Benchmark for OsSi2 (Cmce)

Density
- experiment: 9.66 g/cm³ (orthorhombic)
- calculated, r2SCAN+rVV10: 9.7 g/cm³
- calculated, r2SCAN: 9.66 g/cm³

Band gap
- experiment: 1.4 eV (approximate, from intrinsic conduction, high-temperature resistivity)
- calculated, an optimally tuned hybrid with spin-orbit coupling: 1.13 eV
- calculated, optB86b-vdW: 0.73 eV
- calculated, QSGW: 1.45 eV
- calculated, r2SCAN+rVV10: 1.12 eV
- calculated, DD-r2SCANH with spin-orbit coupling: 1.39 eV
- calculated, HSE06: 1.43 eV
- calculated, r2SCAN: 1.10 eV
- calculated, TM: 0.88 eV
- calculated, HISS: 1.74 eV
- calculated, PBEsol: 0.79 eV

Formation energy
- experiment: -24.6 kcal/mol, or -0.356 eV/atom (formation enthalpy, 298 K)
- experiment: -114.7 kJ/mol, or -0.3963 eV/atom (formation enthalpy)
- calculated, r2SCAN+rVV10: -0.478 eV/atom
- calculated, MACE-MPA-0 (machine-learned potential): -0.434 eV/atom
- calculated, PET-OMat-S (machine-learned potential): -0.433 eV/atom
- calculated, PBEsol: -0.505 eV/atom
- calculated, r2SCAN: -0.48 eV/atom